1. alpha-Al2O3 (No. 167), zinc–nitrogen complex (Zn_Al–N_O), charge 0, spin 1, about C1 symmetry, nucleus: Al with 5 O at 1.84 to 1.97 Å and 1 N at 1.90 Å, 1.9 Å from the atom with the most spin: HSE06 (remark: the isotropic part lacks core polarization) smallest-magnitude principal value of the ²⁷Al hyperfine tensor -19.0 MHz, intermediate-magnitude principal value of the ²⁷Al hyperfine tensor -22.5 MHz, largest-magnitude principal component of A(²⁷Al) -22.6 MHz
2. wurtzite AlN (P63mc), C on N's site next to O on N's site, charge -1, spin 1/2, about Cs symmetry, nucleus: Al with 4 N at 1.87 to 1.90 Å, 3.13 Å from the atom with the most spin, mean of 2 alike: HSE06 (remark: this charge is never the stable one; the isotropic part lacks core polarization) smallest-magnitude principal value of the ²⁷Al hyperfine tensor 27.4 MHz, intermediate-magnitude principal value of the ²⁷Al hyperfine tensor 27.8 MHz, largest-magnitude principal component of A(²⁷Al) 31.3 MHz